DFT results

We ran DFT-HSE06 on Zr on Hf's site next to interstitial O in HfO2 (Pca21) (charge +1, spin 1/2, about C1 symmetry, nucleus: O with 3 Hf at 2.06 to 2.15 Å, 2.54 Å from the atom with the most spin) (remark: this charge is never the stable one; the electron may be partly the host's own) and found that its p-projected spin magnetization within the atom's PAW sphere is 0.032 electrons. When Ca on Ga's site next to Fe on Ga's site in β-Ga2O3 (C2/m) (charge -1, spin 5/2, on the Ga site with 6 O at a mean 2.00 Å and the Ga site with 6 O at a mean 2.00 Å, about C1 symmetry, nucleus: O with 2 Ga at 1.83 to 1.85 Å and 1 Fe at 1.99 Å, 1.99 Å from the atom with the most spin) is calculated with DFT-HSE06, the p-projected spin magnetization within the atom's PAW sphere is 0.071 electrons. We ran DFT-HSE06 on a substitutional Ca impurity at the Al site in wurtzite aluminum nitride (charge +1, spin 1, about Cs symmetry, nucleus: N with 4 Al at 1.85 to 1.90 Å, 2.82 Å from the atom with the most spin, mean of 2 alike) and found that its p-projected spin magnetization within the atom's PAW sphere is 0.043 electrons. When a substitutional Zn impurity at the Zr site in monoclinic zirconium dioxide (charge -1, spin 1/2, about C1 symmetry, nucleus: O with 2 Zr at 2.08 to 2.13 Å and 1 O at 2.39 Å, with the most spin) is calculated with DFT-HSE06 (remark: this charge is never the stable one), the p-projected spin magnetization within the atom's PAW sphere is 0.628 electrons.